{"formula": "Al₃In₂RhY₃ (101̄0)", "sg": "P6̄2m, No. 189", "case": "d_slab = 18.5 Å", "xc": "GGA-PBEsol", "workfunction [eV]": 3.55}
{"formula": "AlNi₈ (001)", "sg": "I4/mmm, No. 139", "case": "d_slab = 5.2 Å", "xc": "DFT-LDA", "workfunction [eV]": 4.86}
{"formula": "In₂Ni (010)", "sg": "Fddd, No. 70", "case": "d_slab = 9.4 Å", "xc": "r2SCAN+rVV10", "workfunction [eV]": 4.23}
{"formula": "FN₂Sr₂ (010)", "sg": "C2/c, No. 15", "case": "d_slab = 4.2 Å", "xc": "GGA-PBEsol", "workfunction [eV]": 2.08}